First-principles data

DFT-PBEsol predicts that tetragonal WCo2Ga (P4/mmm) has an atomic volume of 12.0 Å³ per atom.
EAM (force field) predicts that tetragonal Ta5Pd2 (I4/mmm) ((001)-plane biaxial strain: +0.8%) has a lowest zone-center optical phonon frequency (negative if imaginary) of 60.95 cm-1.
GW (G0W0@HSE06) predicts that hexagonal YHBrI (P63mc) (at 2 GPa) has a calculated lowest direct band-gap energy E_dir of 5.104 eV.
PBEsol+SOC predicts that trigonal Nb2VAu9 (P-3m1) has a largest absolute orbital contribution to an atom's magnetic moment of 0.069 Bohr magnetons.
DFT-r2SCAN predicts that rhombohedral BaB2GeO6 (R-3) ([0001] axis strained uniaxially by -0.75%) (remark: without LO-TO splitting) has a highest Γ-point phonon frequency of 1240 cm-1.
DFT-HSE06 predicts that monoclinic In2PSb (Cm) has a calculated energy band gap of 0.49 eV.
optB88-vdW predicts that trigonal HfTiSe2Te2 (P3m1) ((0001)-plane biaxial strain: +2%) has an average DOS within approximately ±0.2 eV of the Fermi level of 0.287 states/eV per atom, a strain energy of 6.519 meV/atom and an avg. in-plane stress (+ = tension) of 2.010 GPa.
Stillinger-Weber (force field) predicts that rhombohedral Cd5SSe3Te (R3m) ([11-20] axis strained uniaxially by +1.2%) has a strain energy of 0.913 meV/atom and a stress along the uniaxial loading direction (positive for tension) of 0.869 GPa.